crystal  symmetry  method  near-Fermi-level density of states (DOS, window half-width ≈ 0.2 eV) [states/eV per atom]  average band velocity magnitude at E$_F$ [10⁵ m/s]
TiTaRuAl  P4mm  DFT (PBEsol)  1.139  2.434